Computed values

At the OFR2 level, the (001) MoSi4Ti surface (#12) (thickness t = 21.2 Å) (remark: doubtful: it includes the strain energy of another functional's geometry) shows an E_surf of 1.32 J/m^2.
At the OFR2 level, the (001) GeNiV surface (#62) (thickness t = 3.5 Å) (remark: doubtful: it includes the strain energy of another functional's geometry) shows an E_surf of 1.91 J/m^2.
At the optB86b-vdW level, the (101) Co5CrGa4 surface (#123) (thickness t = 8.3 Å) (remark: doubtful: it includes the strain energy of another functional's geometry) shows an E_surf of 2.65 J/m^2.
According to CHGNet 0.3.0 (machine-learned potential), the (10-10) Co2Pd surface (#189) (thickness t = 15.5 Å) has an E_surf of 1.23 J/m^2.
According to r2SCAN+SOC, the (10-10) Au2CuSr surface (#166) (thickness t = 5.1 Å) (remark: doubtful: it includes the strain energy of another functional's geometry) has an E_surf of 0.95 J/m^2.
At the hybrid DFT (HSE06) level, the (100) NbO6Ta2 surface (#136) (thickness t = 9.9 Å) (remark: doubtful: it includes the strain energy of another functional's geometry) shows an E_surf of 1.11 J/m^2.
At the DFT-LDA level, the (100) surface of BaNiSnGe2 (I4mm) (9.1 Å film) (remark: doubtful: it includes the strain energy of another functional's geometry) shows an E_surf of 0.87 J/m^2.
At the PET-MAD-S 1.6 (machine-learned potential) level, the (010) GePtSb surface (#14) (thickness t = 9.7 Å) shows an E_surf of 1.04 J/m^2.
At the vdW-DF-C09 level, the (101) LaO4Ta surface (#88) (thickness t = 4.9 Å) (remark: doubtful: it includes the strain energy of another functional's geometry) shows an E_surf of 1.19 J/m^2.
According to HISS, the (110) SSn surface (#87) (thickness t = 11.8 Å) (remark: doubtful: it includes the strain energy of another functional's geometry) has an E_surf of 0.08 J/m^2.
According to MACE-MPA-0 (machine-learned potential), the (100) AsLaORu surface (#129) (thickness t = 4.1 Å) has an E_surf of 1.19 J/m^2.
According to DFT (PBEsol), the (100) LaPdSn2 surface (#63) (thickness t = 6.7 Å) has an E_surf of 1.06 J/m^2.